cubic ReO3, substitutional Ta on the Re site, 25% Ta-doped by MS2 → DOS near E_F (about ±0.4 eV) 0.194 states/eV per atom
MoAl5 (space group P6322), neutral Al vacancy (site 3 of 3), 36-atom cell by r²SCAN → DOS near E_F (about ±0.4 eV) 0.268 states/eV per atom
HfMo2TiO8 (space group P2/m) by SCAN → DOS near E_F (about ±0.4 eV) 0.284 states/eV per atom, spin polarization near E_F 98.42 %, highest spin magnetic moment among all atomic sites 1.697 Bohr magnetons
Hf2ZrSe3Te3 (space group Cm), substitutional As on the Te site (next to 3 Hf), 11.1% As-doped by optB88-vdW → DOS near E_F (about ±0.4 eV) 0.197 states/eV per atom
WNbSi4 (space group C2/m), neutral antisite W on the Nb sublattice, 36-atom supercell by r²SCAN → DOS near E_F (about ±0.4 eV) 0.245 states/eV per atom
NiTi2 (space group Fm-3m), neutral antisite Ni on the Ti sublattice, 24-atom supercell by revTPSS → DOS near E_F (about ±0.4 eV) 1.403 states/eV per atom
Pb2GeSi3C3Sn3 (space group Cm) by GGA-PBE (remark: doubtful) → DOS near E_F (about ±0.4 eV) 0.258 states/eV per atom
rock-salt TiN (space group Fm-3m), neutral O interstitial, 32-atom cell by r²SCAN → DOS near E_F (about ±0.4 eV) 0.420 states/eV per atom